Simulation summary

At the HSE06 level, the (100) surface of Fe2NiAs (I-4) (9.1 Å film) (remark: doubtful: it includes the strain energy of another functional's geometry) shows a surface energy γ of 0.8 J/m².